Crystal; Case; Method; Result
gas-phase reaction InEt2(hmds) + H2O → InEt2(OH) + SiMe3(NHSiMe3); hmds: bis(trimethylsilyl)amido; PBE0-D3(BJ); "size of the imaginary frequency along the reaction coordinate at the transition state 1053 cm-1; r‡(O···H), breaking 1.207 Å; r‡(In···N), breaking 2.284 Å; d(N-H) of the forming bond in the transition state 1.315 Å; d(In-O) of the forming bond in the transition state 2.226 Å"
gas-phase reaction InCp3 + H2O → InCp2(OH) + CpH; -; PBE0-D3(BJ); "size of the imaginary frequency along the reaction coordinate at the transition state 909 cm-1; r‡(O···H), breaking 1.365 Å; r‡(In···C), breaking 3.300 Å; d(C-H) of the forming bond in the transition state 1.300 Å; d(In-O) of the forming bond in the transition state 2.109 Å"
gas-phase reaction Ta(NtBu)(NMe2)3 → Ta(NtBu)H(NMe2)2 + MeN=CH2; -; PBE0-D3(BJ); "size of the imaginary frequency along the reaction coordinate at the transition state 195 cm-1; r‡(C···H), breaking 1.827 Å; r‡(Ta···N), breaking 2.492 Å; d(Ta-H) of the forming bond in the transition state 1.862 Å"
gas-phase reaction Al(OiPr)3 → Al(OH)(OiPr)2 + propene; -; PBE0-D3(BJ); "size of the imaginary frequency along the reaction coordinate at the transition state 1826 cm-1; r‡(C···H), breaking 1.327 Å; r‡(O···C), breaking 1.999 Å; d(O-H) of the forming bond in the transition state 1.316 Å"
gas-phase reaction SiMe3(NHSiMe3) + H2O → SiMe2(NHSiMe3)(OH) + CH4; -; PBE0-D3(BJ); "size of the imaginary frequency along the reaction coordinate at the transition state 1243 cm-1; r‡(O···H), breaking 1.211 Å; r‡(Si···C), breaking 2.246 Å; d(C-H) of the forming bond in the transition state 1.376 Å; d(Si-O) of the forming bond in the transition state 1.949 Å"
the gas-phase reaction SnH3(OSiMe3) → SnH2 + SiMe3(OH); -; PBE0-D3(BJ); "size of the imaginary frequency along the reaction coordinate at the transition state 1443 cm-1; r‡(Sn···H), breaking 1.771 Å; r‡(Sn···O), breaking 2.149 Å; d(O-H) of the forming bond in the transition state 1.451 Å"
gas-phase reaction SiMe2(OMe)2 + HF → SiMeF(OMe)2 + CH4; -; PBE0-D3(BJ); "size of the imaginary frequency along the reaction coordinate at the transition state 834 cm-1; r‡(F···H), breaking 1.223 Å; r‡(Si···C), breaking 2.134 Å; d(C-H) of the forming bond in the transition state 1.299 Å; d(Si-F) of the forming bond in the transition state 2.046 Å"
gas-phase reaction PCl3 + NH3 → PCl2(NH2) + HCl; -; PBE0-D3(BJ); "size of the imaginary frequency along the reaction coordinate at the transition state 227 cm-1; r‡(N···H), breaking 1.158 Å; r‡(P···Cl), breaking 2.901 Å; d(Cl-H) of the forming bond in the transition state 1.689 Å; d(P-N) of the forming bond in the transition state 1.815 Å"